Computed values

formula, space group, case, functional, remark, average electron effective mass [m0]
2H-copper aluminum dioxide, -, +0.8% uniaxial deformation along [11-20], r²SCAN+D3(BJ), -, 0.71
lead zirconate titanate 50/50 (Pb₂ZrTiO₆), P4/mmm, -, PBEsol, doubtful, 0.75
Ba₂UAg₂S₅, C2/m, -, r2SCAN, -, 2.54
iron trigallide (FeGa₃), P4₂/mnm, -, PBEsol, -, 0.89